Calculated properties

compound & symmetry & case & theory & remark & result \\
\hline
SiCl$_{4}$* on acac-precovered CoSi(100) (mixed Co–Si termination, 2.6 acac ligands/nm²) & - & 1.56 nm² cell, acac: acetylacetonate & RPBE//rev-vdW-DF2 & the same calculation in rev-vdW-DF2 missed its lab check on clean surfaces & adsorption energy (negative values indicate binding) 0.18 eV \\
gaseous Ge(tBu)Cl3 & - & name: (tert-butyl)trichlorogermane & binary-encounter-Bethe (BEB) theory on G0W0 levels//ωB97X-D3(BJ) & this method missed its lab check & peak total electron-impact ionisation cross-section 24.6 Å² \\
α-Al$_{2}$O$_{3}$ & No. 167 & Ca$_\text{Al}$-C$_\text{Al}$, charge -1, spin 1/2, about C1 symmetry, nucleus: O with 1 C at 1.43 Å and 3 Al at 1.91 to 2.11 Å, 1.43 Å from the atom with the most spin & r²SCAN on HSE06 geometries & in a test radical the isotropic part was over 25% off the all-electron value & a$_{iso}$(¹⁷O) -43.2 MHz; axial component of the ¹⁷O hyperfine tensor, (A∥ − A$_{iso}$)/2 -10.4 MHz \\
fluorinated monoclinic HfO$_{2}$($\bar{1}$11) with 18.3 F per nm², after 2.3 exchanges per nm² of O for 2 F & - & one impact of a neutral 25 eV Ar atom, incident along the normal, on a line that passes 1.32 Å from F 1.0 Å above the top and 0.56 Å from Hf 0.5 Å below the top, slab at 0 K, at the moment of the greatest force on the projectile & DFT-r2SCAN & not checked against measurements; one trajectory, not a mean & potential energy referenced to the undisturbed surface and a distant projectile 11.26 eV \\
outward migration of P at the Si-terminated (10$\bar{1}$1) surface of hexagonal MoSi$_{2}$ & - & 1.4 P atoms/nm², from its most stable site up to 2.15 Å deep to that on the surface & RPBE + harmonic transition-state theory on rescaled rev-vdW-DF2 geometries and vibrations & not checked against measurements; a host atom moved far off its site; metastable, as a structure with a displaced host atom lies over 1 eV lower; the saddle leads to a state with a displaced host atom & common logarithm of the first-order rate constant (s⁻¹) at 200 °C 5.6; common logarithm of the first-order rate constant (s⁻¹) at 300 °C 6.9; common logarithm of the first-order rate constant (s⁻¹) at 400 °C 7.8 \\
gas-phase oxidative addition Ru(chd)(CO)2 + H2S → RuH(chd)(SH)(CO)2 & - & chd: 1,3-cyclohexadiene & ωB97M-V//ωB97X-D3(BJ) & this method missed its lab check on transition metals' reaction enthalpies; a species has a lower, rearranged form; the path may end in a higher isomer of the product & enthalpy of reaction at 298 K -77.9 kJ/mol; Gibbs free energy of reaction at 100 °C and 1 bar -19.0 kJ/mol; Gibbs free energy of reaction at 200 °C and 1 bar -3.1 kJ/mol; Gibbs free energy of reaction at 300 °C and 1 bar 12.7 kJ/mol; Gibbs free energy of reaction at 400 °C and 1 bar 28.2 kJ/mol \\
amorphous InZnO_x (In/Zn = 2/1) & - & O atom (of a hydroxyl; neighbours Zn at 2.12 Å (which has 4 O), In at 2.13 Å (5 O), In at 2.25 Å (6 O); H at 1.023 Å; 1.02 Å from the defect) at interstitial H (charge +1; as a hydroxyl; nearest metals In at 2.6 Å, In at 2.7 Å, In at 2.7 Å, Zn at 2.8 Å and In at 2.9 Å) & DFT-r2SCAN & not checked against measurements; a learned potential made the glass; includes a lasting rearrangement of the glass; without the cell's charged background, about 0.2 eV higher per unit of positive charge; with the core hole its sign may differ & initial-state contribution to the O 1s binding energy shift from the average over O atoms in the defect-free film 0.84 eV; initial-state O 1s core-level binding energy shift relative to the same atom in the defect-free structure 0.49 eV \\
anatase-type TiO$_{2}$ doped with 1 Ti-site Zn and 2 O-site F per 16 formula units & - & lowest arrangement found, stress-free, space group P-4m2, the ideal anatase cell's axes a ≤ b, single domain at 0 K and fixed strain & DFT (LDA) & the same calculation in r2SCAN+rVV10 missed its lab check & differential permittivity along b averaged over fields from −1 to +1 MV/cm 47.9; field-induced polarization along b at 1 MV/cm 4.16 μC/cm²; energy storage density at 1 MV/cm along b 2.08 J/cm³ \\
reaction Rh(cod)(Cp)* → Rh(Cp)* + cod* on Rh(111) precovered with 5.1 H per nm² & - & 1.57 nm² cell, cod: 1,5-cyclooctadiene & r²SCAN+rVV10//rev-vdW-DF2 & the same calculation in rev-vdW-DF2 missed its lab check on clean surfaces' barriers; any barrier to entering the layer is left out; DFT didn't follow the whole path; the slab's lower magnetic state isn't used & TS energy vs. gas-phase reactant -0.18 eV \\
parallel AbC BcA-stacked bilayer PbBr$_{2}$ (CdI$_{2}$-type) & - & sites lettered from the bottom, anions in capitals & r²SCAN+rVV10 & - & interlayer separation measured between the facing planes of atoms 2.987 Å; interlayer C-mode frequency (rigid-layer approximation) 13.3 1/cm; LB mode frequency (rigid-layer approximation) 22.4 1/cm \\
α-cristobalite SiO$_{2}$(101) at a hydroxyl coverage of 4.9 nm⁻² (one OH per silanol Si) & - & reaction O-Pd(acac)* + N2H4 → O-Pd(NHNH2)* + Hacac (co-reactant's ligand exchange; following O-H* + Pd(acac)2 → O-Pd(acac)* + Hacac; the grafted Pd is bonded to one O and one OH of the surface), 1.63 nm² cell & HSE06-D3(BJ)//r²SCAN+rVV10 & r2SCAN+rVV10 missed its lab check on barriers; a barrierless path may exist & transition-state energy above the adsorbed reactants 1.61 eV; barrier height measured from the separated reactants -0.11 eV; reverse activation energy relative to the adsorbed products 0.00 eV \\
TiSi & No. 62 & Ir$_\text{Si}$ defect & optB86b-vdW on r²SCAN geometries & not checked against measurements & solution energy of Ir relative to bulk Ir and bulk Si 0.81 eV \\
wurtzite GaN & No. 186 & P$_\text{N}$-Be$_\text{Ga}$, charge 0, spin 1/2, about Cs symmetry, nucleus: Ga with 3 N at 1.92 to 1.93 Å and 1 P at 2.25 Å, 2.25 Å from the atom with the most spin & DFT-HSE06 & - & ⁶⁹Ga quadrupolar coupling constant C$_{Q}$ 10.7 MHz; asymmetry parameter of the electric-field-gradient (EFG) tensor 0.64; Voronoi spin population of the atom 0.011 electrons; l = 0 projected spin population in the atom's PAW sphere -0.002 electrons; net p-electron spin within the atom's projector augmented-wave sphere 0.001 electrons; d-projected spin magnetization within the atom's PAW sphere 0.006 electrons \\
I elimination from SiIOC(CH$_{3}$)(CHC(CH$_{3}$)(O))* on Ni/Si-terminated NiSi(010), lattice axes ordered b < a < c, yielding SiOC(CH$_{3}$)(CHC(CH$_{3}$)(O))* + I* & - & - & harmonic transition-state theory on r²SCAN+rVV10//rev-vdW-DF2 & the same calculation in rev-vdW-DF2 missed its lab check on barriers; the saddle has no imaginary mode on a rigid slab & log10 k$_{f}$(200 °C) in s⁻¹ 4.6; log10 k$_{f}$(300 °C) in s⁻¹ 6.1; log10 k$_{f}$(400 °C) in s⁻¹ 7.2; log10 of the backward rate constant in site⁻¹ s⁻¹ at 300 °C and unit coverages 6.0 \\
alpha-As$_{2}$Se$_{3}$ & - & Cr$_\text{As}$ defect, on the 4e site with 3 Se neighbours at a mean 2.42 Å & DFT-HSE06 & this method missed its lab check on levels & luminescence band width at 300 K for capture of a hole by the defect with charge -1 0.32 eV \\
gaseous SbMe2(NiPr2) & - & name: (diisopropylamido)dimethylantimony & ωB97X-D3(BJ) & - & Sb Hirshfeld charge 0.33 e; Hirshfeld partial charge on each Me ligand -0.10 e; Hirshfeld charge of the NiPr₂ ligand -0.14 e \\